Relaxed structures from a DFT study of a vacancy of P in GaP (F-43m)

They can include metastable forms and reference structures, such as a clean host or a free molecule. Learned potentials proposed many of the starting structures, and made any amorphous part.

A periodic cell (Ga108P107, charge +2, net moment 1 μB), relaxed in HSE06:
215
Lattice="0 0 16.3558 0 16.3559 0 -16.3559 0 0" pbc="T T T"
Ga -2.723 2.761 0.003
Ga -13.627 8.174 -0.001
Ga -10.9 10.901 -0.001
Ga -0.006 10.869 0.003
Ga -13.595 13.636 0.003
Ga -5.486 16.353 0.002
P -4.099 1.373 1.333
P -14.981 12.255 1.333
P -14.985 1.371 1.391
P -9.541 1.367 1.362
P -12.265 4.091 1.367
P -6.818 4.092 1.357
P -1.363 4.106 1.362
P -14.99 6.815 1.363
P -9.541 6.815 1.363
P -4.092 6.815 1.362
P -12.263 9.537 1.358
P -6.817 9.539 1.367
P -1.363 9.523 1.363
P -9.54 12.264 1.363
P -4.097 12.259 1.391
P -12.249 14.993 1.363
P -6.832 14.993 1.362
Ga -8.189 0.005 2.73
Ga -10.9 2.729 2.727
Ga -5.469 2.744 2.738
Ga -0.004 2.76 2.722
Ga -13.627 5.455 2.727
Ga -8.18 5.454 2.729
Ga -2.731 5.463 2.73
Ga -16.351 8.166 2.731
Ga -10.901 8.175 2.73
Ga -5.455 8.174 2.727
Ga -13.61 10.884 2.74
Ga -8.181 10.901 2.727
Ga -2.723 10.869 2.72
Ga -10.892 13.625 2.731
Ga -5.486 13.634 2.722
Ga -13.595 16.352 2.72
Ga -2.882 0.156 2.879
Ga -16.177 13.451 2.905
P -12.264 1.366 4.091
P -6.818 1.363 4.088
P -1.335 1.37 4.096
P -14.99 4.092 4.091
P -9.541 4.09 4.089
P -4.089 4.092 4.088
P -12.266 6.814 4.09
P -6.816 6.815 4.089
P -1.363 6.815 4.092
P -14.993 9.537 4.089
P -9.54 9.54 4.09
P -4.092 9.538 4.091
P -12.263 12.267 4.089
P -6.818 12.264 4.091
P -1.393 12.255 4.101
P -14.981 15.022 4.1
P -9.54 14.993 4.092
P -4.097 14.965 4.096
Ga -10.9 0.001 5.454
Ga -5.468 0.013 5.467
Ga -13.628 2.728 5.454
Ga -8.181 2.731 5.456
Ga -2.739 2.742 5.467
Ga -10.903 5.453 5.454
Ga -5.457 5.455 5.456
Ga 0.001 5.455 5.455
Ga -13.624 8.174 5.457
Ga -8.179 8.177 5.454
Ga -2.727 8.174 5.454
Ga -16.342 10.884 5.472
Ga -10.9 10.898 5.457
Ga -5.454 10.902 5.454
Ga -13.61 13.616 5.472
Ga -8.181 13.629 5.455
Ga -2.723 13.635 5.487
Ga -0.006 16.353 5.486
P -14.99 1.366 6.817
P -9.541 1.364 6.815
P -4.089 1.363 6.817
P -12.267 4.089 6.814
P -6.816 4.09 6.815
P -1.359 4.091 6.816
P -14.992 6.815 6.815
P -9.541 6.815 6.815
P -4.09 6.815 6.815
P -12.266 9.54 6.816
P -6.815 9.541 6.814
P -1.368 9.537 6.818
P -14.993 12.267 6.818
P -9.54 12.266 6.815
P -4.092 12.264 6.817
P -12.263 14.997 6.818
P -6.817 14.989 6.817
P -1.363 14.993 6.833
Ga -13.627 0.001 8.182
Ga -8.18 0.003 8.179
Ga -2.731 0.005 8.189
Ga -10.903 2.728 8.178
Ga -5.457 2.731 8.18
Ga 0.001 2.729 8.181
Ga -13.627 5.453 8.179
Ga -8.179 5.454 8.179
Ga -2.729 5.454 8.179
Ga -16.352 8.175 8.181
Ga -10.902 8.176 8.179
Ga -5.454 8.177 8.178
Ga -13.624 10.898 8.182
Ga -8.179 10.901 8.179
Ga -2.727 10.901 8.182
Ga -16.351 13.625 8.189
Ga -10.901 13.626 8.181
Ga -5.455 13.629 8.181
P -12.266 1.364 9.54
P -6.816 1.364 9.54
P -1.363 1.366 9.54
P -14.992 4.09 9.54
P -9.541 4.09 9.54
P -4.09 4.09 9.54
P -12.266 6.815 9.54
P -6.816 6.815 9.54
P -1.363 6.815 9.541
P -14.992 9.54 9.541
P -9.541 9.541 9.541
P -4.09 9.54 9.54
P -12.266 12.266 9.541
P -6.816 12.266 9.54
P -1.363 12.264 9.541
P -14.99 14.993 9.541
P -9.541 14.993 9.541
P -4.092 14.993 9.54
Ga -16.351 0.005 10.893
Ga -10.902 0.003 10.901
Ga -5.456 0.002 10.899
Ga -13.625 2.731 10.9
Ga -8.179 2.729 10.902
Ga -2.728 2.73 10.899
Ga -16.353 5.454 10.901
Ga -10.902 5.454 10.902
Ga -5.455 5.453 10.902
Ga -13.627 8.177 10.903
Ga -8.179 8.177 10.902
Ga -2.729 8.176 10.901
Ga -10.903 10.901 10.903
Ga -5.457 10.899 10.9
Ga 0.001 10.901 10.9
Ga -13.627 13.629 10.9
Ga -8.18 13.627 10.901
Ga -2.731 13.625 10.893
P -1.363 14.993 12.25
P -14.994 1.363 12.264
P -9.542 1.364 12.265
P -4.093 1.367 12.263
P -12.266 4.09 12.265
P -6.816 4.09 12.266
P -1.368 4.092 12.263
P -14.992 6.815 12.266
P -9.541 6.815 12.266
P -4.09 6.816 12.265
P -12.267 9.541 12.267
P -6.816 9.541 12.265
P -1.359 9.539 12.265
P -14.99 12.264 12.264
P -9.541 12.266 12.266
P -4.089 12.268 12.264
P -12.265 14.989 12.264
P -6.818 14.998 12.264
Ga -13.614 0.013 13.613
Ga -8.182 0.002 13.626
Ga -16.343 2.744 13.612
Ga -10.901 2.731 13.624
Ga -5.455 2.729 13.626
Ga -13.625 5.455 13.625
Ga -8.179 5.453 13.627
Ga -2.728 5.456 13.626
Ga -10.903 8.177 13.627
Ga -5.457 8.175 13.624
Ga 0.001 8.174 13.627
Ga -13.628 10.902 13.627
Ga -8.181 10.899 13.625
Ga -2.739 10.888 13.613
Ga -10.9 13.629 13.627
Ga -5.469 13.618 13.612
Ga -0.004 13.634 13.595
Ga -2.723 16.353 13.595
P -12.265 1.363 14.993
P -6.819 1.367 14.989
P -1.393 1.373 14.982
P -14.994 4.092 14.993
P -9.542 4.09 14.991
P -4.093 4.093 14.989
P -12.266 6.815 14.992
P -6.816 6.816 14.991
P -1.363 6.815 14.989
P -14.99 9.538 14.99
P -9.541 9.54 14.992
P -4.089 9.539 14.993
P -12.264 12.264 14.99
P -6.818 12.268 14.993
P -1.335 12.26 14.985
P -14.985 14.965 14.985
P -9.541 14.993 14.989
P -4.099 15.022 14.983
Ga -16.201 0.158 16.197
Ga -2.883 13.476 16.199
Ga -13.614 2.743 16.342
Ga -5.468 10.888 16.342
Ga -10.893 0.005 16.35
Ga -8.182 2.73 16.354
Ga -16.351 5.463 16.35
Ga -10.902 5.454 16.352
Ga -5.456 5.456 16.354
Ga -8.18 8.176 16.352
Ga -2.731 8.167 16.35
Ga -8.189 13.625 16.35

A periodic cell (Ga108P107, charge +2, net moment 1 μB), relaxed in HSE06:
215
Lattice="0 0 16.3558 0 16.3559 0 -16.3559 0 0" pbc="T T T"
Ga -2.748 2.737 0.014
Ga -5.453 5.455 -0.001
Ga -13.639 8.184 -0.002
Ga -8.167 8.19 0.002
Ga -2.728 8.179 0.001
Ga -10.899 10.906 -0.001
Ga -5.428 10.935 0.004
Ga -13.598 13.642 0.008
Ga -8.174 13.636 0.003
Ga -2.655 13.871 0.238
P -4.065 1.315 1.35
P -14.983 12.258 1.34
P -14.987 1.367 1.385
P -9.537 1.365 1.363
P -12.266 4.09 1.365
P -6.8 4.073 1.363
P -1.366 4.088 1.36
P -14.997 6.813 1.363
P -9.531 6.814 1.364
P -4.09 6.814 1.364
P -12.265 9.536 1.361
P -1.365 9.539 1.367
P -6.799 9.556 1.365
P -9.537 12.263 1.364
P -4.064 12.314 1.379
P -12.242 14.993 1.363
P -6.811 14.991 1.364
Ga -2.655 16.117 2.485
Ga -10.899 2.727 2.724
Ga -5.43 2.698 2.72
Ga -0.032 2.716 2.734
Ga -13.639 5.446 2.724
Ga -8.167 5.444 2.723
Ga -2.728 5.452 2.722
Ga -10.902 8.169 2.728
Ga -5.453 8.178 2.726
Ga -0.003 8.173 2.724
Ga -13.611 10.887 2.741
Ga -8.18 10.896 2.728
Ga -2.748 10.892 2.709
Ga -10.887 13.625 2.731
Ga -5.472 13.612 2.743
Ga -13.598 16.347 2.714
Ga -8.174 16.353 2.719
Ga -16.191 13.441 2.915
P -1.396 1.241 3.968
P -4.064 14.977 4.041
P -12.269 1.362 4.089
P -6.81 1.355 4.083
P -15.006 4.073 4.083
P -9.538 4.085 4.088
P -4.083 4.073 4.078
P -12.273 6.804 4.088
P -6.811 6.808 4.088
P -1.365 6.81 4.089
P -14.994 9.533 4.091
P -9.543 9.531 4.092
P -4.093 9.539 4.093
P -1.4 12.244 4.112
P -12.26 12.263 4.093
P -6.832 12.255 4.1
P -14.983 15.016 4.098
P -9.537 14.992 4.093
Ga -10.899 0.001 5.45
Ga -0.034 0.01 5.442
Ga -13.636 2.726 5.449
Ga -8.171 2.723 5.446
Ga -2.723 2.661 5.384
Ga -5.445 5.442 5.446
Ga -0.005 5.444 5.447
Ga -2.727 8.175 5.448
Ga -5.428 16.351 5.42
Ga -10.902 5.449 5.45
Ga -13.627 8.17 5.455
Ga -8.174 8.171 5.453
Ga -16.344 10.884 5.472
Ga -10.896 10.896 5.459
Ga -5.458 10.9 5.455
Ga -13.611 13.615 5.469
Ga -8.18 13.628 5.459
Ga -2.748 13.646 5.463
P -4.082 1.35 6.8
P -15.006 1.355 6.801
P -9.538 1.361 6.812
P -1.373 4.05 6.777
P -12.271 4.084 6.811
P -6.812 4.085 6.811
P -14.999 6.807 6.814
P -9.542 6.81 6.815
P -4.088 6.809 6.812
P -12.27 9.535 6.82
P -6.815 9.535 6.82
P -1.37 9.534 6.821
P -14.994 12.264 6.822
P -9.543 12.264 6.825
P -4.093 12.263 6.816
P -12.265 14.995 6.819
P -6.799 14.99 6.799
P -1.365 14.988 6.816
Ga -13.639 0.001 8.172
Ga -2.728 -0.001 8.176
Ga -10.902 2.726 8.173
Ga -5.444 2.722 8.164
Ga -0.005 2.726 8.167
Ga -2.722 5.437 8.158
Ga -13.629 5.451 8.175
Ga -8.174 5.451 8.175
Ga -10.9 8.176 8.18
Ga -5.448 8.176 8.18
Ga 0.002 8.175 8.18
Ga -13.627 10.901 8.185
Ga -8.174 10.902 8.184
Ga -2.727 10.908 8.181
Ga -10.902 13.628 8.186
Ga -5.453 13.63 8.178
Ga -0.003 13.631 8.182
Ga -8.167 16.354 8.166
P -12.272 1.361 9.533
P -6.81 1.362 9.534
P -1.365 1.361 9.538
P -14.999 4.087 9.535
P -9.542 4.089 9.537
P -4.088 4.085 9.535
P -12.27 6.814 9.542
P -6.815 6.815 9.541
P -1.371 6.814 9.541
P -14.999 9.541 9.549
P -9.542 9.54 9.545
P -4.088 9.543 9.546
P -6.811 12.267 9.548
P -1.365 12.267 9.545
P -14.997 14.992 9.542
P -9.531 14.992 9.541
P -4.09 14.992 9.541
P -12.273 12.267 9.551
Ga -10.902 0.004 10.893
Ga -5.453 0.001 10.9
Ga -0.003 0.002 10.899
Ga -13.628 2.731 10.895
Ga -8.174 2.729 10.894
Ga -2.727 2.726 10.897
Ga -10.901 5.455 10.901
Ga -5.447 5.457 10.898
Ga 0.001 5.458 10.897
Ga -13.629 8.18 10.904
Ga -8.174 8.181 10.905
Ga -2.722 8.198 10.919
Ga -10.902 10.905 10.907
Ga -5.445 10.91 10.913
Ga -0.005 10.908 10.912
Ga -13.639 13.632 10.909
Ga -8.167 13.633 10.912
Ga -2.728 13.634 10.903
P -14.994 1.364 12.262
P -9.542 1.365 12.258
P -4.094 1.365 12.266
P -12.269 4.093 12.263
P -6.815 4.094 12.262
P -1.37 4.094 12.262
P -14.999 6.821 12.269
P -9.542 6.818 12.267
P -4.088 6.82 12.27
P -12.271 9.544 12.272
P -6.812 9.544 12.271
P -1.373 9.578 12.306
P -15.006 12.273 12.282
P -9.538 12.268 12.271
P -4.083 12.278 12.282
P -12.266 14.99 12.265
P -6.8 14.993 12.283
P -1.366 14.996 12.267
Ga -13.615 0.017 13.615
Ga -8.18 0.004 13.618
Ga -16.345 2.746 13.609
Ga -10.898 2.736 13.62
Ga -5.458 2.732 13.623
Ga -13.628 5.46 13.624
Ga -8.174 5.461 13.626
Ga -2.727 5.458 13.63
Ga -10.902 8.183 13.63
Ga -5.444 8.191 13.633
Ga -0.005 8.189 13.63
Ga -13.636 10.906 13.63
Ga -8.171 10.909 13.633
Ga -10.899 13.632 13.629
Ga -0.032 13.622 13.639
Ga -2.748 16.342 13.618
Ga -2.723 10.971 13.695
Ga -5.43 13.636 13.657
P -12.26 1.366 14.989
P -6.831 1.372 14.983
P -1.4 1.385 14.971
P -14.994 4.094 14.991
P -9.542 4.097 14.99
P -4.094 4.09 14.99
P -12.272 6.823 14.994
P -6.81 6.821 14.994
P -1.365 6.817 14.994
P -9.538 9.543 14.995
P -15.006 9.554 15
P -4.082 9.555 15.006
P -12.269 12.266 14.993
P -6.81 12.273 15.001
P -14.987 14.97 14.988
P -9.537 14.992 14.99
P -4.065 15.006 15.04
P -1.396 12.388 15.115
Ga -16.213 0.171 16.185
Ga -10.887 0.009 16.346
Ga -5.47 0.019 16.337
Ga -13.615 2.741 16.339
Ga -0.034 10.913 16.345
Ga -8.18 2.737 16.351
Ga -10.902 5.462 16.352
Ga -0.003 5.456 16.353

A periodic cell (Ga108P107, charge +1), relaxed in HSE06:
215
Lattice="0 0 16.3558 0 16.3559 0 -16.3559 0 0" pbc="T T T"
Ga -2.75 2.738 0.012
Ga -5.456 5.453 0
Ga -0.007 5.457 -0.001
Ga -13.641 8.183 0
Ga -8.17 8.188 0.002
Ga -2.731 8.177 0.001
Ga -10.902 10.906 0.001
Ga -5.43 10.935 0.003
Ga -13.603 13.641 0.008
Ga -8.177 13.635 0.004
Ga -2.651 13.859 0.217
P -4.065 1.319 1.348
P -14.986 12.259 1.339
P -14.997 1.361 1.384
P -9.539 1.365 1.362
P -12.271 4.088 1.365
P -6.802 4.074 1.361
P -1.367 4.089 1.359
P -14.998 6.815 1.362
P -9.534 6.815 1.363
P -4.092 6.815 1.362
P -12.267 9.538 1.36
P -1.367 9.54 1.365
P -6.8 9.558 1.364
P -9.539 12.265 1.363
P -4.061 12.318 1.374
P -12.246 14.993 1.363
P -6.812 14.993 1.362
Ga -2.651 16.138 2.498
Ga -10.903 2.724 2.724
Ga -5.432 2.699 2.722
Ga -0.031 2.72 2.735
Ga -13.641 5.447 2.725
Ga -8.17 5.442 2.723
Ga -2.73 5.452 2.723
Ga -10.905 8.169 2.729
Ga -5.455 8.177 2.725
Ga -0.006 8.173 2.726
Ga -13.615 10.887 2.743
Ga -8.181 10.897 2.728
Ga -2.748 10.893 2.708
Ga -10.89 13.623 2.732
Ga -5.47 13.615 2.74
Ga -13.603 16.347 2.715
Ga -8.177 16.351 2.721
Ga -16.201 13.45 2.905
P -1.392 1.253 3.977
P -4.061 14.981 4.038
P -12.271 1.363 4.088
P -6.812 1.356 4.081
P -15.006 4.077 4.083
P -9.54 4.085 4.086
P -4.085 4.076 4.077
P -12.273 6.807 4.087
P -6.812 6.81 4.087
P -1.367 6.812 4.088
P -14.996 9.535 4.09
P -9.543 9.534 4.09
P -4.094 9.541 4.091
P -1.4 12.246 4.109
P -12.262 12.264 4.091
P -6.83 12.259 4.097
P -14.986 15.016 4.097
P -9.539 14.993 4.091
Ga -10.902 -0.001 5.45
Ga -0.033 0.01 5.446
Ga -8.174 2.722 5.447
Ga -2.726 2.666 5.392
Ga -5.448 5.443 5.447
Ga -2.73 8.174 5.449
Ga -5.43 16.353 5.421
Ga -13.638 2.725 5.45
Ga -10.904 5.448 5.451
Ga -0.007 5.444 5.45
Ga -13.63 8.169 5.457
Ga -8.177 8.171 5.453
Ga -16.345 10.883 5.472
Ga -10.899 10.895 5.46
Ga -5.46 10.901 5.454
Ga -13.615 13.613 5.469
Ga -8.181 13.628 5.458
Ga -2.748 13.647 5.463
P -15.006 1.358 6.802
P -9.54 1.361 6.811
P -4.085 1.352 6.801
P -12.272 4.085 6.811
P -6.815 4.086 6.811
P -1.374 4.054 6.779
P -15 6.809 6.814
P -9.543 6.812 6.814
P -4.09 6.811 6.811
P -12.271 9.537 6.818
P -6.817 9.537 6.818
P -1.371 9.536 6.82
P -14.996 12.265 6.821
P -9.543 12.265 6.822
P -4.094 12.265 6.814
P -12.267 14.995 6.817
P -6.8 14.992 6.798
P -1.367 14.99 6.816
Ga -13.641 -0.001 8.173
Ga -2.731 -0.001 8.178
Ga -10.905 2.725 8.173
Ga -5.449 2.722 8.167
Ga -0.007 2.725 8.169
Ga -2.726 5.437 8.162
Ga -13.632 5.45 8.177
Ga -8.178 5.45 8.176
Ga -10.903 8.175 8.18
Ga -5.451 8.175 8.18
Ga -0.002 8.173 8.182
Ga -13.63 10.899 8.187
Ga -8.177 10.902 8.184
Ga -2.73 10.906 8.181
Ga -10.905 13.627 8.186
Ga -5.455 13.63 8.178
Ga -0.006 13.629 8.183
Ga -8.17 16.354 8.167
P -12.274 1.362 9.533
P -6.813 1.362 9.534
P -1.367 1.363 9.537
P -15.001 4.088 9.535
P -9.544 4.089 9.537
P -4.09 4.087 9.535
P -12.271 6.815 9.541
P -6.817 6.815 9.54
P -1.372 6.815 9.54
P -15 9.542 9.547
P -9.543 9.541 9.544
P -4.09 9.544 9.545
P -12.273 12.268 9.549
P -6.813 12.268 9.546
P -1.367 12.267 9.544
P -14.998 14.993 9.541
P -9.534 14.992 9.541
P -4.092 14.993 9.54
Ga -10.906 0.003 10.896
Ga -5.456 0 10.902
Ga -0.007 0 10.899
Ga -13.631 2.73 10.896
Ga -8.178 2.728 10.897
Ga -2.73 2.725 10.899
Ga -10.904 5.454 10.901
Ga -5.451 5.455 10.9
Ga -0.002 5.456 10.899
Ga -13.632 8.179 10.905
Ga -8.178 8.18 10.905
Ga -2.726 8.194 10.919
Ga -10.904 10.905 10.908
Ga -5.448 10.908 10.913
Ga -0.007 10.905 10.912
Ga -13.641 13.631 10.909
Ga -8.17 13.633 10.913
Ga -2.73 13.632 10.903
P -14.997 1.364 12.262
P -9.545 1.365 12.26
P -4.096 1.367 12.264
P -12.272 4.092 12.263
P -6.818 4.094 12.262
P -1.371 4.093 12.262
P -15.001 6.821 12.268
P -9.544 6.818 12.267
P -4.09 6.821 12.269
P -12.272 9.545 12.27
P -6.815 9.545 12.27
P -1.374 9.576 12.301
P -15.006 12.272 12.278
P -9.54 12.269 12.27
P -4.085 12.278 12.28
P -12.271 14.991 12.268
P -6.802 14.994 12.281
P -1.367 14.997 12.266
Ga -13.623 0.016 13.62
Ga -8.182 0.002 13.622
Ga -16.348 2.744 13.612
Ga -10.901 2.734 13.622
Ga -5.461 2.73 13.625
Ga -13.631 5.459 13.625
Ga -8.178 5.459 13.628
Ga -2.73 5.457 13.63
Ga -10.905 8.182 13.631
Ga -5.449 8.188 13.633
Ga -0.007 8.186 13.631
Ga -13.638 10.905 13.63
Ga -8.174 10.908 13.633
Ga -10.903 13.631 13.631
Ga -0.031 13.621 13.636
Ga -2.75 16.343 13.617
Ga -2.726 10.964 13.689
Ga -5.433 13.634 13.657
P -12.264 1.364 14.991
P -6.831 1.372 14.983
P -1.401 1.382 14.974
P -14.997 4.094 14.992
P -9.545 4.096 14.991
P -4.096 4.091 14.988
P -12.274 6.823 14.994
P -6.813 6.821 14.993
P -1.367 6.818 14.992
P -9.54 9.545 14.995
P -15.006 9.553 14.998
P -4.085 9.555 15.003
P -12.271 12.267 14.993
P -6.812 12.274 14.999
P -14.997 14.972 14.994
P -9.539 14.993 14.99
P -4.066 15.007 15.036
P -1.392 12.379 15.103
Ga -16.245 0.146 16.209
Ga -10.891 0.006 16.349
Ga -5.471 0.016 16.339
Ga -13.623 2.736 16.339
Ga -0.033 10.91 16.345
Ga -8.182 2.733 16.353
Ga -10.906 5.459 16.353

A periodic cell (Ga108P107, charge +1), relaxed in HSE06:
215
Lattice="0 0 16.3558 0 16.3559 0 -16.3559 0 0" pbc="T T T"
Ga -13.651 2.697 0.002
Ga -8.179 2.725 0.001
Ga -10.912 5.442 0.002
Ga -5.441 5.447 0
Ga -16.351 5.452 0.002
Ga -13.626 8.177 0
Ga -2.72 8.173 -0.001
Ga -16.334 10.891 0.013
Ga -5.476 16.347 0.009
Ga -10.904 16.351 0.004
Ga -0.073 16.139 0.216
P -4.088 1.365 1.342
P -15.019 12.313 1.347
P -15.019 1.317 1.377
P -9.542 1.365 1.363
P -12.281 4.073 1.364
P -6.812 4.089 1.36
P -1.359 4.09 1.366
P -14.99 6.815 1.363
P -9.548 6.815 1.363
P -4.084 6.815 1.363
P -6.812 9.541 1.365
P -1.359 9.539 1.36
P -12.281 9.557 1.362
P -9.542 12.265 1.362
P -4.087 12.266 1.385
P -12.269 14.993 1.363
P -6.834 14.993 1.362
Ga -0.072 13.842 2.513
Ga -13.611 0.015 2.74
Ga -8.19 0.006 2.731
Ga -16.334 2.739 2.712
Ga -10.9 2.732 2.728
Ga -5.462 2.739 2.741
Ga -13.626 5.453 2.726
Ga -8.176 5.459 2.728
Ga -2.72 5.457 2.726
Ga -16.351 8.177 2.724
Ga -10.912 8.188 2.723
Ga -5.441 8.183 2.725
Ga -13.65 10.933 2.723
Ga -8.179 10.906 2.724
Ga -2.695 10.909 2.735
Ga -10.904 13.634 2.721
Ga -5.477 13.639 2.716
Ga -2.847 0.151 2.878
P -1.336 12.373 3.982
P -15.019 15.008 4.043
P -12.252 1.371 4.097
P -6.818 1.365 4.09
P -1.326 1.381 4.107
P -14.987 4.09 4.092
P -9.538 4.096 4.09
P -4.085 4.094 4.089
P -12.269 6.821 4.087
P -6.808 6.823 4.087
P -1.359 6.818 4.088
P -9.541 9.545 4.086
P -14.997 9.554 4.078
P -4.076 9.552 4.084
P -12.27 12.274 4.081
P -6.81 12.267 4.088
P -9.542 14.993 4.091
P -4.087 14.97 4.09
Ga -13.633 8.187 5.448
Ga -10.907 10.908 5.447
Ga 0.001 10.961 5.394
Ga -13.65 13.633 5.423
Ga -8.179 13.631 5.45
Ga -2.695 13.621 5.447
Ga -10.9 0.001 5.458
Ga -5.46 0.016 5.463
Ga -13.621 2.729 5.455
Ga -8.181 2.734 5.459
Ga -2.736 2.744 5.469
Ga -16.351 5.456 5.45
Ga -10.904 5.459 5.453
Ga -5.451 5.46 5.456
Ga -8.177 8.182 5.45
Ga -2.718 8.186 5.451
Ga -5.443 10.905 5.45
Ga -16.334 16.342 5.464
P -14.986 1.366 6.816
P -9.538 1.364 6.821
P -4.085 1.364 6.82
P -12.265 4.093 6.819
P -6.811 4.092 6.818
P -1.355 4.093 6.818
P -14.992 6.82 6.812
P -9.538 6.818 6.814
P -4.081 6.821 6.814
P -12.267 9.544 6.811
P -6.81 9.545 6.811
P -1.352 9.575 6.781
P -14.997 12.278 6.801
P -9.541 12.269 6.81
P -4.076 12.272 6.803
P -12.281 14.994 6.798
P -6.812 14.991 6.814
P -1.359 14.996 6.816
Ga -13.626 -0.001 8.179
Ga -8.176 0.003 8.185
Ga -2.72 0 8.183
Ga -16.351 2.724 8.182
Ga -10.904 2.728 8.184
Ga -5.451 2.731 8.185
Ga -13.631 5.455 8.18
Ga -8.178 5.454 8.18
Ga -2.724 5.456 8.182
Ga -10.904 8.18 8.176
Ga -5.45 8.179 8.176
Ga 0 8.193 8.162
Ga -13.633 10.908 8.168
Ga -8.177 10.905 8.173
Ga -2.718 10.905 8.17
Ga -16.351 13.631 8.179
Ga -10.912 13.632 8.167
Ga -5.441 13.63 8.173
P -12.269 1.362 9.546
P -6.808 1.362 9.548
P -1.359 1.363 9.544
P -14.992 4.086 9.545
P -9.538 4.089 9.544
P -4.081 4.088 9.546
P -12.265 6.815 9.54
P -6.811 6.815 9.54
P -1.353 6.815 9.541
P -14.992 9.544 9.535
P -9.538 9.541 9.537
P -4.081 9.542 9.535
P -12.269 12.268 9.534
P -6.808 12.268 9.533
P -1.359 12.267 9.538
P -14.99 14.993 9.541
P -9.548 14.992 9.54
P -4.084 14.993 9.541
Ga -5.441 -0.001 10.909
Ga -13.633 2.722 10.913
Ga -8.177 2.725 10.907
Ga -2.718 2.725 10.912
Ga 0 5.436 10.919
Ga -10.904 5.45 10.905
Ga -5.45 5.451 10.905
Ga -13.631 8.175 10.9
Ga -8.178 8.176 10.901
Ga -2.724 8.174 10.899
Ga -16.351 10.905 10.899
Ga -10.904 10.902 10.897
Ga -5.451 10.9 10.895
Ga -13.626 13.63 10.902
Ga -8.176 13.628 10.896
Ga -2.72 13.629 10.899
Ga -16.351 16.354 10.903
Ga -10.912 16.353 10.913
P -14.997 1.352 12.28
P -9.542 1.361 12.27
P -4.076 1.358 12.278
P -12.267 4.086 12.27
P -6.81 4.085 12.27
P -1.352 4.055 12.301
P -14.992 6.81 12.269
P -9.538 6.812 12.267
P -4.081 6.809 12.268
P -12.265 9.537 12.262
P -6.811 9.538 12.263
P -1.355 9.537 12.263
P -14.987 12.264 12.265
P -9.538 12.266 12.26
P -4.085 12.266 12.261
P -12.281 14.991 12.283
P -6.812 14.995 12.266
P -1.359 14.99 12.266
Ga -8.179 -0.001 13.631
Ga -2.695 0.009 13.636
Ga -10.907 2.722 13.633
Ga -5.444 2.725 13.63
Ga -13.633 5.443 13.633
Ga -8.177 5.448 13.63
Ga -2.718 5.443 13.631
Ga -16.352 8.174 13.632
Ga -10.904 8.172 13.628
Ga -5.451 8.17 13.625
Ga -13.621 10.9 13.626
Ga -8.181 10.897 13.622
Ga -2.736 10.887 13.612
Ga -16.334 13.643 13.617
Ga -10.9 13.628 13.623
Ga -5.461 13.614 13.617
Ga 0.001 2.668 13.687
Ga -13.651 16.353 13.658
P -12.27 1.356 15
P -6.811 1.363 14.993
P -14.997 4.076 15.003
P -9.542 4.085 14.995
P -4.076 4.077 14.998
P -12.269 6.809 14.994
P -6.808 6.807 14.994
P -1.359 6.812 14.993
P -14.986 9.54 14.99
P -9.538 9.534 14.991
P -4.085 9.536 14.992
P -1.326 12.249 14.975
P -12.252 12.258 14.984
P -6.818 12.265 14.991
P -15.019 14.978 15.039
P -9.542 14.993 14.99
P -4.088 15.013 14.991
P -1.333 1.255 15.1
Ga -2.845 13.479 16.206
Ga -2.695 2.719 16.346
Ga -5.46 10.893 16.339
Ga -13.611 13.615 16.34
Ga -8.19 13.624 16.349
Ga -8.176 8.171 16.352
Ga -10.9 10.897 16.354
